Calculated properties

Within ωB97M-V//ωB97X-D3(BJ), the reactant complex of the gas-phase abstraction Rh(EtCp)(CO)2 + NH2 → Rh(cyclo[C(CH2CH2)CHCHCHCH])(CO)2 + NH3 (doublet) (remark: not checked against measurements) is found to have a ΔH_298 with respect to the isolated reactants of -10.2 kJ mol⁻¹. the reactant complex of the gas-phase protolysis In(NH2)2Cl + NH3 → In(NH2)3 + HCl (singlet) was studied in PW6B95-D3(BJ)//ωB97X-D3(BJ) (remark: not checked against measurements), where its ΔH_298 with respect to the isolated reactants equals -80.5 kJ mol⁻¹. Within PBE0-D3(BJ)//ωB97X-D3(BJ), the reactant complex of the gas-phase abstraction Ni(tmeda)Cl2 + OH → Ni(CH3N(CH2)CH2CH2N(CH3)CH3)Cl2 + H2O (doublet; tmeda: tetramethylethylenediamine) (remark: not checked against measurements; spin-contaminated) is found to have a ΔH_298 with respect to the isolated reactants of -98.8 kJ mol⁻¹. Within PW6B95-D3(BJ)//ωB97X-D3(BJ), the reactant complex of the gas-phase ligand exchange Hf(N(CH3)2)3Cp + AlCl3 → Hf(N(CH3)2)3Cl + AlCpCl2 (in the singlet electronic state) (remark: not checked against measurements) is found to have a ΔH_298 with respect to the isolated reactants of -199.6 kJ mol⁻¹.